{"formula": "rhombohedral discandium carbide", "sg": "No. 166", "xc": "r²SCAN", "remark": "the magnetic order is undecided", "net spin moment [μB/atom]": 0.06}
{"formula": "cuprite-type silver oxide", "xc": "r2SCAN+rVV10", "net spin moment [μB/atom]": 0.00}
{"formula": "KCuO2", "sg": "Cmcm", "xc": "r2SCAN+U", "net spin moment [μB/atom]": 0.00}
{"formula": "Pb2As", "sg": "P-3m1", "xc": "optB86b-vdW", "net spin moment [μB/atom]": 0.00}
{"formula": "tetragonal ordered LiTlHg0.5Cd0.5S2", "sg": "No. 115", "xc": "r²SCAN", "net spin moment [μB/atom]": 0.00}
{"formula": "monoclinic MgK4P14", "sg": "No. 13", "xc": "LAK", "net spin moment [μB/atom]": 0.00}
{"formula": "triclinic Sc2Y2Te3Se2S2", "sg": "No. 2", "xc": "r2SCANh", "net spin moment [μB/atom]": 0.00}
{"formula": "hexagonal ReNbSi", "sg": "No. 189", "xc": "GGA-PBEsol", "net spin moment [μB/atom]": 0.00}
{"formula": "tetragonal ThPt2Se4", "sg": "No. 131", "xc": "r²SCAN", "net spin moment [μB/atom]": 0.00}
{"formula": "Mg3GaAlTe4", "sg": "I-4m2", "xc": "r2SCAN+rVV10", "net spin moment [μB/atom]": 0.00}
{"formula": "rhombohedral HgIrRu3Sb9Te3", "sg": "No. 146", "xc": "r²SCAN", "net spin moment [μB/atom]": 0.00}
{"formula": "orthorhombic Ti4LaBa2TlO12", "sg": "No. 38", "xc": "r²SCAN", "net spin moment [μB/atom]": 0.00}
{"formula": "kesterite-type copper zinc germanium selenide", "xc": "r²SCAN", "net spin moment [μB/atom]": 0.00}
{"formula": "hexagonal hafnium silicate", "sg": "No. 181", "xc": "PBE0", "net spin moment [μB/atom]": 0.00}
{"formula": "triclinic V11Ti2Ga11O48", "sg": "No. 1", "xc": "r²SCAN", "net spin moment [μB/atom]": 0.00}
{"formula": "monoclinic W4Gd2O15", "sg": "No. 14", "xc": "r²SCAN", "remark": "the magnetic order is undecided", "net spin moment [μB/atom]": 0.00}